{"compound": "2D heterostructure SiH/MoSi₂N₄", "method": "HSE06 with r²SCAN's spin-orbit shift", "calculated energy gap of the bottom layer [eV]": 2.40, "calculated energy gap of the top layer [eV]": 2.91}
{"compound": "Im-3m Na(111) on Pbcm CaNb2O4(010)", "method": "r²SCAN+rVV10", "closest atomic contact across the interface [angstrom]": 2.20, "interface dipole [eV]": 0.319}
{"compound": "KTbS₂(0001)/MgCl₂(0001) interface, lattice match 2", "method": "r²SCAN+rVV10", "work of separation per unit area [J m-2]": 0.132, "closest atomic contact across the interface [angstrom]": 3.14, "interface dipole [eV]": -0.206}
{"compound": "Ti₅Se₄(100)/AlN(101̄0) interface, lattice match 2", "method": "r²SCAN+rVV10", "remark": "this method failed a lab check: work of separation", "work of separation per unit area [J m-2]": 0.787}
{"compound": "Al(110)/CsGeI₃(112̄0) interface", "method": "r²SCAN+rVV10", "remark": "this method failed a lab check: work of separation", "work of separation per unit area [J m-2]": 0.196}
{"compound": "SrSnO₃(010)/LiH(100) interface", "method": "r²SCAN+rVV10", "work of separation per unit area [J m-2]": 1.52, "closest atomic contact across the interface [angstrom]": 1.93, "interface dipole [eV]": 0.716}
{"compound": "Al₂O₃ covered by AlCo", "method": "r2SCAN meta-GGA", "remark": "a learned potential made the glass; this method failed a lab check: effective work function on HfO₂", "effective work function (EWF) [eV]": 3.76}
{"compound": "I4/mcm Hf2Ge(211) on Im-3m Nb(110)", "method": "r²SCAN+rVV10", "work of separation per unit area [J m-2]": 4.12, "closest atomic contact across the interface [angstrom]": 2.64, "V_CPD [eV]": -0.420}
{"compound": "hexagonal MoS₂(0001)/Ca₂V₂O₇(001) interface", "method": "r²SCAN+rVV10", "work of separation per unit area [J m-2]": 0.346, "closest atomic contact across the interface [angstrom]": 2.82, "interface dipole [eV]": -0.0782}
{"compound": "InAs(110)–Lu interface", "method": "r2SCAN meta-GGA", "γ_int [J m-2]": -3.87}
{"compound": "Hf₃GeO₈", "space_group": "I4̄2m, #121", "method": "r2SCAN meta-GGA", "ε_∞ (r2SCAN)": 4.52}
{"compound": "scheelite zirconium germanate", "method": "r2SCAN meta-GGA", "magnetic moment [μ_B/atom]": 0.00}